Calculated properties

formula & system & functional & remark & result \\
\hline
clean Ru(0001) surface & B atom (in BCl2; bonded to 2 Cl, and to 3 Ru of the surface) of the adsorbed product of the step BCl3 → BCl2* + Cl*, adsorbed at a surface density of 0.99 × 10¹⁴ per cm² & PBEsol ΔSCF on r²SCAN+rVV10 geometries & not checked against measurements; the product may have lower forms & B 1s CLS relative to B coordinated to 3 Cl in an isolated BCl$_{3}$ molecule, with the pre-adsorption surface work function added -4.41 eV \\
amorphous SiO$_{2}$ with a surface OH density of 4.1 nm⁻² & B atom (bonded to 3 Cl, and to O of the surface) of intact adsorbed BCl3, adsorbed at a surface density of 0.69 × 10¹⁴ per cm² & HSE06 ΔSCF on r²SCAN+rVV10 geometries & not checked against measurements; one small patch, and a learned potential made the glass; the surface is metastable, as it has a lower form & XPS chemical shift of B 1s vs. B bonded to 3 Cl in BCl$_{3}$(g) -0.94 eV \\